Compound, Case, Method, Remark, "per-solute average segregation energy vs. the ground-state site in bulk Ru, negative if bound [eV]"
C at the asymmetric 70° grain boundary (10 -6 -4 1)/(8 -6 -2 -9) in hcp Ru, "lowest arrangement found, 3.97 solute atoms per nm²", RPBE, not checked against measurements; the solute changed the boundary's structure, -1.35